{"compound": "underdense amorphous InGaZnO4 of density 5.24 g/cm³", "system": "Ga atom (bonded to 5 O; 3.71 Å from the defect) at interstitial H (charge +1; as a hydroxyl; nearest metals In at 2.6 Å, Zn at 2.6 Å, Ga at 2.7 Å, In at 2.8 Å and Zn at 2.8 Å)", "method": "r2SCAN", "remark": "not checked against measurements; a learned potential made the glass; without the cell's charged background, about 0.2 eV higher per unit of positive charge; with the core hole its sign may differ", "initial-state contribution to the Ga 1s binding energy shift from the average over Ga atoms in the defect-free film [eV]": -0.56, "initial-state Ga 1s core-level binding energy shift relative to the same atom in the defect-free structure [eV]": 0.01}